| compound | symmetry | system | functional | result |
|---|---|---|---|---|
| CsCrVCl6 | P312 | - | DFT (PBEsol) | net magnetic moment 0.67 μB/atom |
| Au8Al | No. 139 | (101) surface plane, 7.2-Å-thick slab | DFT (PBEsol) | density of states within about 0.2 eV of the Fermi level 0.383 states/eV per atom |
| Hf3Rh2NiGa3 | P-62m | - | DFT (r2SCAN) | volume 16.1 Å³/atom |
| In2GeSTe2 | I4mm | O substituting for S, 1 in 5 | DFT (PBEsol) | lattice constant a 4.165 Å; lattice constant c 17.70 Å; mean distance from the doped site to its 6 nearest neighbours 2.730 Å; change in volume per atom -0.624 % |